Computed values

SiO2 on relaxed Si0.5Ge0.5(001), O atom (bonded to 2 Si at 1.62 to 1.64 Å with an angle of 148°; 0.4 Å into the Si0.5Ge0.5 from the interface) in a stack by HSE06 ΔSCF (remark: atoms' shifts narrowly missed their lab check; one small model of the interface; the alloy is an ordered stand-in; includes this model's interface dipole) → EB − ⟨EB⟩ for O 1s (average taken inside the amorphous SiO2) -1.43 eV
gas-phase dissociation TaEtCl → TaEt + Cl by CCSD(T)//ωB97X-D3(BJ) (remark: not checked against measurements; a ground state's spin is unsure; spin-contaminated) → D_0 5.14 eV